Q: What does PBE+U give for Cs$_2$MnCo$_2$O$_4$ [No. 9]?
A: The length of lattice vector a is 16.03 Å, the lattice parameter b is 6.719 Å, the c-axis length is 6.027 Å and the conventional unit-cell parameter β is 101.4 degrees.

Q: What does PBE give for LaMn$_5$P$_3$ [No. 63]?
A: The length of lattice vector a is 3.685 Å, the lattice parameter b is 11.97 Å and the c-axis length is 11.51 Å.

Q: What does PBEsol give for In$_3$AlO$_6$ [No. 146] (-0.8% (0001) biaxial strain)?
A: The length of lattice vector a is 5.294 Å, the c-axis length is 14.17 Å, the density ρ is 6.768 g/cm^3, the ⟨d$_{NN}$⟩ is 1.989 Å, the d$_{min}$(In–first shell) is 2.099 Å and the maximum distance from In to its first-shell neighbors is 2.272 Å.

Q: What does PBEsol give for TaNbC$_2$ [No. 174]?
A: The length of lattice vector a is 5.246 Å, the c-axis length is 6.006 Å, the density ρ is 10.37 g/cm^3, the ⟨d$_{NN}$⟩ is 2.155 Å, the d$_{min}$(Nb–first shell) is 2.177 Å and the maximum distance from Nb to its first-shell neighbors is 2.198 Å.